Computed values

| compound | case | theory | remark | ZPE-uncorrected reaction energy (electronic energies only) [eV] | reaction free energy at 200 °C with each gas at 1 bar [eV] | reaction free energy at 300 °C with each gas at 1 bar [eV] | reaction free energy at 400 °C with each gas at 1 bar [eV] |
|---|---|---|---|---|---|---|---|
| reaction Cu(hfac)2(g) + chd(g) → Cu(s) + 2 Hhfac(g) + C6H6(g) | Hhfac: hexafluoroacetylacetone (enol), chd: 1,3-cyclohexadiene, hfac: hexafluoroacetylacetonate | RPBE//rev-vdW-DF2 | this method missed its lab check, putting depositions too far uphill | -1.25 | -2.12 | -2.28 | -2.45 |